Simulation summary

MACE-MPA-0+D3(BJ) (machine-learned potential) run on LuGaAl2O6 (R3) finished: bulk modulus = 202 GPa
DFT-PBE run on CaF2 (Fm-3m) finished: bulk modulus = 78 GPa [expt.: bulk modulus = 86.3 GPa (fluorite, 298 K, adiabatic)]
PBE+D3(BJ) run on ScNbP₂Cl₂ (Pm) finished: bulk modulus = 83 GPa
DFT-r2SCAN run on CsGeClI2 (P4/mmm) finished: bulk modulus = 23 GPa